Simulation summary

gas-to-solid reaction forming one W(s) from WBr5(g) and 5/2 H2O(g), with 5/4 O2(g) and 5 HBr(g) as by-products
functional: CCSD(T) with measured sublimation enthalpies
change in enthalpy on reaction, ΔH, at 298 K: 6.50 eV

reaction MoO2I2(g) + 7/3 BH3(g) → Mo(s) + 1/3 BI3(g) + 2 BH2OH(g) + HI(g)
functional: CCSD(T) with measured sublimation enthalpies
change in enthalpy on reaction, ΔH, at 298 K: -3.79 eV

reaction Rh(EtCp)(chd)(g) + 17/2 H2(g) → Rh(s) + C6H6(g) + 7 CH4(g), chd: 1,3-cyclohexadiene
functional: CCSD(T) with measured sublimation enthalpies
change in enthalpy on reaction, ΔH, at 298 K: -6.45 eV

the reaction Ru(dmpd)2(g) + 1/2 CH3OH(g) → Ru(s) + 2 Hdmpd(g) + 1/2 CO(g), Hdmpd: 2,4-dimethyl-1,3-pentadiene, dmpd: 2,4-dimethylpentadienyl
functional: ωB97M(2) with measured sublimation enthalpies
remark: the same calculation in ωB97M-V missed its lab check
change in enthalpy on reaction, ΔH, at 298 K: -0.11 eV

reaction Cu(hfac)2(g) + chd(g) → Cu(s) + 2 Hhfac(g) + C6H6(g), Hhfac: hexafluoroacetylacetone (enol), chd: 1,3-cyclohexadiene, hfac: hexafluoroacetylacetonate
functional: ωB97M(2) with measured sublimation enthalpies
remark: the same calculation in ωB97M-V missed its lab check
change in enthalpy on reaction, ΔH, at 298 K: -1.01 eV

the reaction Ir(acac)(CO)2(g) + 27/2 O3(g) → Ir(s) + 7 CO2(g) + 27/2 O2(g) + 7/2 H2O(g), acac: acetylacetonate
functional: ωB97M-V with measured sublimation enthalpies
remark: this method missed its lab check
change in enthalpy on reaction, ΔH, at 298 K: -55.40 eV

reaction Pt(acac)2(g) + 3 HCHO(g) → Pt(s) + 3 C2H4(g) + 7 CO(g) + 4 H2(g), acac: acetylacetonate
functional: ωB97M-V with measured sublimation enthalpies
remark: this method missed its lab check
change in enthalpy on reaction, ΔH, at 298 K: 3.39 eV

reaction Mo(CO)6(g) + 8 SiHCl3(g) → MoSi2(s) + 6 SiCl4(g) + 6 CO(g) + 4 H2(g)
functional: ωB97M(2) with measured sublimation enthalpies and rev-vdW-DF2's formation energy of the solid
remark: the same calculation in ωB97M-V missed its lab check
change in enthalpy on reaction, ΔH, at 298 K: 1.54 eV